{"formula": "LiPd6In8", "sg": "R-3, rhombohedral", "case": "(2-1-13) surface", "xc": "DFT (r2SCAN)", "work function [eV]": 4.14}